Simulation summary

Q: What does HSE06 give for CuPd3O4 (Pmna) (temperature: 300) (remark: without scattering by spins)?
A: The largest principal value of the lattice thermal conductivity tensor at 300 K (HSE06, phonon BTE) is 79.69 W/m-K, the average isotopically pure lattice thermal conductivity at 300 K (BTE, HSE06) is 81.12 W/m-K, the lattice thermal conductivity along the a axis at 300 K from the Boltzmann transport equation with HSE06 is 79.69 W/m-K, the HSE06 phonon thermal conductivity in the b direction at 300 K from Boltzmann transport theory is 67.32 W/m-K and the lattice thermal conductivity along the c axis at 300 K (BTE, HSE06) is 75.75 W/m-K.

Task: estimate the PBEsol, from the optical spectrum result for Mg3Zr4N7 (#139) (wavelength: 1064, thickness: 10).
Answer: free-carrier plasma energy 3.72 eV

Task: estimate the r2SCAN result for Cs2WO2Cl2F2 (#44).
Answer: cell volume per atom 24 Å3/atom

Q: What does G0W0 from r2SCAN give for KCdCl3 (potassium trichlorocadmate) (#62) (gap: G0W0)?
A: The calculated lowest direct QP bandgap (G0W0, before subtracting the exciton binding energy) is 6.48 eV.

Task: estimate the r2SCAN result for DyGaSn (Cmcm) (remark: 4f moments left out).
Answer: net spin moment 0.0 μB per atom

Task: estimate the r2SCAN result for Ni4GeSi7 (#215).
Answer: formation enthalpy -0.3 eV per atom

Task: estimate the r2SCAN result for chalcopyrite AgFeSe2 (#122).
Answer: max. atomic moment 3.45 μ_B, μ_0M_s 0.00 T and ferromagnetic stabilization energy relative to the lowest competing magnetic order -432 meV per magnetic atom

Q: What does the Boltzmann equation for a metal (on r2SCAN's electron-phonon coupling, with PBEsol's spin-orbit correction) give for WMoAlB2 (#63) (spin-orbit: if heavy)?
A: The r2SCAN electron-phonon resistivity at 300 K, SOC-corrected where applicable is 14.27 uOhm cm, the phonon-limited resistivity at 300 K along the most conductive direction (r2SCAN, with any spin-orbit correction) is 7.04 uOhm cm, the resistivity anisotropy ρ_max/ρ_min (r2SCAN, with any spin-orbit correction) is 6.44, the r2SCAN electron mean free path at 300 K, including any spin-orbit correction is 9.0 nm, the Drude momentum relaxation time of electrons at 300 K in r2SCAN, with any spin-orbit coupling correction included is 15.0 fs and the 300 K resistivity of 8-nm-wide square nanowires from r2SCAN, corrected for spin-orbit interaction where applicable is 12.1 uOhm cm.